Computed values

Compound & Space group & Case & Functional & Remark & Result \\
\hline
Al6InBN8 & P3m1, trigonal & - & TASK & - & direction-averaged hole mass m_h (harmonic mean) 0.822 m_0 \\
InAlMgGeO6 & R3, rhombohedral & - & HSE & doubtful & direction-averaged hole mass m_h (harmonic mean) 1.800 m_0 \\
BeCdSe2 & I-42d & - & GLLB-SC & - & direction-averaged hole mass m_h (harmonic mean) 0.519 m_0 \\
ordered NaSe0.5S0.5 & P6_3mc, hexagonal & +1.6% biaxial strain in the (10-10) plane, other dimensions held & GGA-PBEsol & - & direction-averaged hole mass m_h (harmonic mean) 0.663 m_0; E_strain 1.580 meV/atom; mean biaxial stress (tension positive) 0.860 GPa \\
MnMg2Cl6 & C2/m, monoclinic & spins ferromagnetic & r²SCAN & doubtful & direction-averaged hole mass m_h (harmonic mean) 1.536 m_0 \\
C6H8O4 & P1, triclinic & at 4 GPa & LDA & doubtful & direction-averaged hole mass m_h (harmonic mean) 4.111 m_0 \\
C18H12N4 & P-1, triclinic & - & rVV10 & doubtful & direction-averaged hole mass m_h (harmonic mean) 0.751 m_0 \\
RhC6N6H3 & P-31m, trigonal & +2.4% biaxial strain in the (0001) plane, other dimensions held & rVV10 & doubtful & direction-averaged hole mass m_h (harmonic mean) 2.926 m_0 \\
NbLuSr2O6 & C2/m, monoclinic & on the lattice of Sr2LaNbO6 & GGA-PBEsol & doubtful & direction-averaged hole mass m_h (harmonic mean) 2.031 m_0 \\
HgAu2SiSe4 & Pmn2_1, orthorhombic & - & EV93 & doubtful & direction-averaged hole mass m_h (harmonic mean) 0.730 m_0 \\
Nb2FeS6 & Cm, monoclinic & -1.6% uniaxial strain along [010] & LDA & doubtful & direction-averaged hole mass m_h (harmonic mean) 2.474 m_0 \\
ZrGe2Si3N8 & Cc, monoclinic & - & GGA-PBEsol & doubtful & direction-averaged hole mass m_h (harmonic mean) 1.653 m_0 \\
SnSrO3 & Imma, orthorhombic & - & WC & doubtful & direction-averaged hole mass m_h (harmonic mean) 1.649 m_0 \\
Zn4SSe2Te & P-4m2 & - & r²SCAN & - & direction-averaged hole mass m_h (harmonic mean) 0.306 m_0 \\
LuY3La2O9 & P3m1, trigonal & - & r²SCAN & - & direction-averaged hole mass m_h (harmonic mean) 8.496 m_0 \\
Zr2ZnFeO6 & R3, rhombohedral & - & r²SCAN & doubtful & direction-averaged hole mass m_h (harmonic mean) 5.345 m_0 \\
Cd8S6TeSe & Pm, monoclinic & on the lattice of Hg8S6TeSe & r²SCAN & - & direction-averaged hole mass m_h (harmonic mean) 0.380 m_0; median optical transition energy 5.557 eV \\
AlLiS2 & R3m, rhombohedral & - & LDA & - & direction-averaged hole mass m_h (harmonic mean) 0.673 m_0 \\
Ag2SrS2 & P-3m1, trigonal & - & GGA-PBEsol & - & direction-averaged hole mass m_h (harmonic mean) 0.312 m_0; G_VRH 26.54 GPa; VRH Young's modulus 70.21 GPa; elastic stiffness c11 108.5 GPa; elastic stiffness c12 47.57 GPa \\
BiCdKBr6 & P312, trigonal & - & r²SCAN & doubtful: two programs disagree under PBEsol & direction-averaged hole mass m_h (harmonic mean) 5.173 m_0 \\
B8P6SbAs & Amm2, orthorhombic & -3.6% uniaxial strain along [001], other dimensions held & GGA-PBEsol & - & direction-averaged hole mass m_h (harmonic mean) 0.417 m_0; E_strain 16.20 meV/atom; tension-positive uniaxial stress -11.55 GPa \\
Mg6S4SeTe & Cm, monoclinic & - & r2SCAN+rVV10 & doubtful & direction-averaged hole mass m_h (harmonic mean) 0.569 m_0 \\
Sr2As2O2Se3 & C2/m, monoclinic & - & GGA-PBEsol & - & direction-averaged hole mass m_h (harmonic mean) 0.288 m_0 \\
Ta2ScLuO8 & P2, monoclinic & +0.75% biaxial strain in the (100) plane & GGA-PBEsol & doubtful & direction-averaged hole mass m_h (harmonic mean) 2.038 m_0 \\